Task: estimate the r2SCAN with HSE06 band edges result for Ti2AlC on Ga2AsP(001) (remark: this method failed a lab check: a barrier's change between two contacts on one III–V crystal; this method failed a lab check: a barrier's change between two nitrides or other such compounds on Si or Ge).
Answer: barrier height Φ<sub>Bn</sub> 0.78 eV and barrier height Φ<sub>Bp</sub> 1.03 eV

Q: What does r2SCAN+rVV10 with HSE06 band edges give for TiO<sub>2</sub>(110) (P4<sub>2</sub>/mnm) covered by Au(111) (Fm-3m) (remark: this method failed a lab check: a barrier's change between two metals on one substrate)?
A: The barrier height Φ<sub>Bn</sub> is 0.58 eV and the barrier height Φ<sub>Bp</sub> is 2.80 eV.
Experimentally, Au on TiO2 has a Schottky barrier for electrons of 1.1 eV (approximate).